First-principles data

r²SCAN gives LaCu2PuO2S2 [P4mm] an average partial charge on lanthanum by Bader partitioning of 2.03 e, an average partial charge on copper by Bader partitioning of 0.43 e, an average partial charge on plutonium by Bader partitioning of 2.01 e, an average partial charge on oxygen by Bader partitioning of -1.32 e and an average partial charge on sulfur by Bader partitioning of -1.13 e.
r²SCAN predicts that La2Rh4PtSn3 [P-4m2] has an average partial charge on lanthanum by Bader partitioning of 1.62 e, an average partial charge on rhodium by Bader partitioning of -0.82 e, an average partial charge on platinum by Bader partitioning of -0.85 e and an average partial charge on tin by Bader partitioning of 0.29 e.